DFT results

1. a C dangling bond (backed by three C) near the interface of SiO2 on diamond(111), 0.7 Å into the diamond from interface 1, total charge 0, reaction: C• + H2O → C-OH + H: r2SCAN+rVV10 (remark: one path at one site in one model; an end point may not be fully relaxed; not checked against measurements) initial-state energy relative to the isolated neutral dangling bond and gas-phase H$_2$O -0.52 eV, ΔE$_{TS}$ vs. DB⁰ + H$_2$O(g) 2.65 eV, final-state energy on the reaction path, measured from the unreacted neutral dangling bond and isolated H$_2$O 2.00 eV